Computed values

According to LDA on r2SCAN+rVV10 geometries, a free-standing (001) slab of monoclinic (P21/c) HfO$_{2}$ with 6 cation layers (2x1 cell, bare film, Ce-doped at 1 Hf sites, cell area 53 Å², dopants in the 2nd cation layer) (remark: the same calculation in r2SCAN+rVV10 missed its lab check) has a ΔE$_{seg}$(Ce) relative to the middle of the film, < 0 if favorable of -0.132 eV per Ce.

According to r2SCAN on r2SCAN+rVV10 geometries, a free-standing ($\bar{1}$11) slab of monoclinic (P21/c) Hf$_{0.5}$Zr$_{0.5}$O$_{2}$ with 6 cation layers (Hf and Zr in alternate planes, bare, doped with 1 Ce for Hf per 44 Å² cell, dopants in the second cation layer) (remark: the same calculation in r2SCAN+rVV10 missed its lab check) has a ΔE$_{seg}$(Ce) relative to the middle of the film, < 0 if favorable of -0.038 eV per Ce.